First-principles data

PBE0@PBE predicts that AlGaPAs (space group Fmm2) has a computed band gap of 2.49 eV.

WC+SOC gives intermetallic WCu (space group P4/mmm, #123) a computed band gap of 0.00 eV.

r2SCAN predicts that NbWMoSi6 (niobium tungsten molybdenum silicide) (space group Fmm2, #42) (under biaxial strain of -1.2% in the (001) plane) has a computed band gap of 0.00 eV.

PBE0@PBE predicts that Sr2HfSnO6 (strontium hafnium tin oxide) (space group P4/mmm, #123) (at 6 GPa) has a computed band gap of 6.56 eV.

HSEsol gives ScInN2 (space group P3m1) (-3% biaxial strain in the (0001) plane, other dimensions held) a computed band gap of 2.66 eV.

HSEsol predicts that Sc3InAl2N6 (space group P3m1) (at 2 GPa) has a computed band gap of 1.56 eV.

r²SCAN+rVV10+SOC predicts that HgBeS2 (space group P-6m2) (remark: doubtful: the gap is so narrow that the bands may be crossed or inverted) has a computed band gap of 0.14 eV.

PBE predicts that GaAlNP (space group Cm, #8) (under biaxial strain of -3% in the (010) plane) has a computed band gap of 0.44 eV.

BLYP predicts that perovskite SrVO3 has a computed band gap of 0.00 eV.

HSE06@PBE predicts that Sr2SiCO6 (space group R32, #155) (under biaxial strain of +1% in the (0001) plane) has a computed band gap of 5.09 eV.

HSE06 predicts that BiSb (space group R3m) (remark: doubtful: the gap is so narrow that the bands may be crossed or inverted) has a computed band gap of 0.08 eV.

PBE0@PBE predicts that CdHgZnS3 (cadmium mercury zinc sulfide) (space group P3m1, #156) (under biaxial strain of +2% in the (0001) plane) has a computed band gap of 2.05 eV.